formula  symmetry  system  method  remark  result  experiment
AsNaSr  No. 216  -  rMGGAC  doubtful  hole effective mass m$_{h}$* harmonically averaged over directions 3.908 m_e  -
As$_{2}$Mg$_{2}$Sr  No. 139  -  DFT (PBEsol)  -  elastic constant C$_{33}$ 78.32 GPa; elastic constant C$_{44}$ 1.55 GPa; optical transition energy (median) 3.249 eV; Hill-averaged Poisson ratio 0.372  -
GeNbTi  No. 129  -  r2SCAN meta-GGA  -  E$_{f}$ -0.56 eV per atom  -
MgZn₂AsClI₂  No. 6  -  r2SCAN meta-GGA  -  lowest zone-center optical phonon frequency (negative if imaginary) 32.77 cm^-1; average high-frequency dielectric constant 4.703; mean long-wavelength refractive index 2.169  -
Zr2N2Te  P63/mmc  +2% biaxial strain in the (0001) plane  rev-vdW-DF2  -  computed electronic band gap 0.00 eV  -
Sc4Bi3Te  Cmmm  -  optB86b-vdW  -  DOS within ~0.4 eV of E$_{F}$ 0.424 states/eV per atom  -
Mg2Pt3As  R-3m  on the lattice of Mg2Ni3As  rev-vdW-DF2  -  DOS within ~0.2 eV of E$_{F}$ 0.294 states/eV per atom  -
Fe3Co4Ge  P4/mmm  at 8 GPa  PET-OMat-S (machine-learned potential)  without LO-TO splitting  ω$_{max}$(Γ) 314 cm^-1  -
SeV  No. 194  uniaxial strain ∥ [0001]: -1%  r2SCAN meta-GGA  not the ground state  lowest zone-center optical phonon frequency (negative if imaginary) 150.6 cm^-1  -
InPd$_{3}$Sr$_{2}$  No. 166  -  r2SCAN meta-GGA  -  mean atomic volume 21.9 Å³ per atom  -
PbSeSnTe  No. 31  -  rVV10  -  lowest zone-center optical phonon frequency (negative if imaginary) 14.94 cm^-1  -
Au2InCuSb2  R3m  -  HSE06 hybrid DFT  -  E$_{f}$ -0.02 eV per atom  -
Mg$_{2}$S$_{4}$TeZn$_{3}$  No. 160  (0001) in-plane biaxial strain of +1.5%, no out-of-plane cell relaxation  r²SCAN+rVV10+SOC  -  E$_{strain}$ 4.453 meV atom⁻¹; average of the two in-plane principal stresses (tension taken as positive) 2.055 GPa  -
halite (ClNa)  -  (110) in-plane biaxial strain of +2.4%, no out-of-plane cell relaxation  DFT-LDA  -  computed E$_{g}$^dir 4.932 eV  unstrained ClNa (Fm-3m): band gap 8.6 eV (298 K)
Sc6Co2Ni3Pt  I4mm  -  HISS  -  net magnetic moment μ 0.21 μB per atom  -
CdIn$_{2}$MgPt$_{2}$  No. 115  (001) biaxial strain, ε = +2%  r²SCAN+SOC  -  computed electronic band gap 0.00 eV  -